crystal  symmetry  system  method  remark  result
HfZrS2Se2  P3m1  Br substituting for Se (next to 3 Hf), 1 in 8  vdW-DF-cx  -  computed widest band gap in the vicinity of the Fermi level 0.279 eV; computed HOMO-LUMO energy gap ΔE_HL 0.000 eV
AlGa3As3P  R3m  -  PBEsol  doubtful  static dielectric constant 14
Ca2PtZn  Amm2  (010) surface, 8.4 Å film  PET-OMat-S (machine-learned potential)  -  surface energy γ 0.6 J/m^2
VMoS2Se2  P-6m2  W substituting for Mo, under +2.4% of biaxial strain in the (0001) plane (on the ordered crystal's own axes), 1 in 4  PBEsol  -  N(E) within ~0.4 eV of E_F 0.246 states/eV per atom; spin polarization near E_F -14.58 %; net magnetic moment of the simulation cell (spin only) 3.488 μB; maximum local spin moment 1.075 μB
δ′-NbN  P63/mmc  (10-10) surface, 5.1 Å film  PBEsol  -  mean distance to the closest neighbouring atom 2.115 Å; height difference between the highest and lowest nuclei in the film 3.781 Å; smallest interatomic separation 2.100 Å
LaIn3 intermetallic  Pm-3m, no. 221  (111) slab, 5.5 Å thin film  PBE  -  surface energy γ 0.7 J/m^2
Au3AgCu2Sn2 intermetallic  Pm, no. 6  -  WC  -  computed bandgap energy 0.0 eV
aluminum gallium oxide (AlGa3O6)  R3, no. 146  Al-site Sn, substitution level 1/4  PBEsol  doubtful  energy of substitution 5.8 eV